DFT results

[r2SCAN+rVV10] SiC2N4(110) covered by RbSmSe2(10-14): minimum distance across the interface d_min = 2.25 Å
[r2SCAN+rVV10] CaMg2Bi2(0001) covered by Mg(0001): minimum distance across the interface d_min = 2.96 Å, interfacial dipole = 0.335 eV
[r2SCAN+rVV10 with HSE06 band edges] Ti2O(10-10) on BP(110) (remark: this method failed a lab check: a barrier's change between two metals on one substrate): Schottky barrier Φ_n = 1.04 eV, Schottky barrier Φ_p = 0.909 eV
[r2SCAN+rVV10] CaLa2Bi2 (P4/mbm): W_ad on Al(111) (r²SCAN+rVV10) = 1.30 J/m², r2SCAN+rVV10 wetting ratio with Al(111) = 0.591
[r2SCAN+rVV10] P63/mmc Mg(0001) on R3m InSe(0001) (remark: this method failed a lab check: work of separation): separation work = 0.303 J/m²
[r²SCAN] Ti3NbAl2C2 (P3m1): r²SCAN adhesion energy per unit area on ruthenium (0001) = 5.01 J/m², adhesion-to-cohesion ratio for contact with ruthenium (0001) at the r²SCAN level = 0.89
[HSE06 with r2SCAN's spin-orbit shift] MgCl2/HfSSe bilayer: computed energy gap of HfSSe = 1.41 eV, computed energy gap of MgCl2 = 7.44 eV
[r2SCAN+rVV10 with HSE06 band edges] TlBiTe2(10-14)/Ge(100): VBO (TlBiTe2 − Ge) = -0.222 eV, CBO (TlBiTe2 − Ge) = -0.697 eV
[HSE06+SOC] GaAs/InxAl1−xAs (x = 0.4375), pseudomorphic on GaAs(001): CBO (In0.4375Al0.5625As − GaAs) = 0.191 eV, VBO (GaAs − In0.4375Al0.5625As) = 0.174 eV, computed energy gap of GaAs = 1.30 eV, computed energy gap of In0.4375Al0.5625As = 1.67 eV
[r2SCAN+rVV10] 1L-PdS2/Pb(111) interface: unrelaxed work of adhesion = 0.457 J/m², interfacial separation d_int = 2.98 Å, WF of the contact = 3.82 eV, vacuum level shift on adding the 2D layer = 0.593 eV
[r2SCAN+rVV10] cubic ZrO2(111) covered by ilmenite-type CaSnO3(01-12): separation work = 1.48 J/m², minimum distance across the interface d_min = 2.02 Å, interfacial dipole = -1.37 eV
[r2SCAN+rVV10 with HSE06 band edges] HfSe3(001)/Al4CO4(110): VBO (HfSe3 − Al4CO4) = 1.22 eV, CBO (HfSe3 − Al4CO4) = -3.17 eV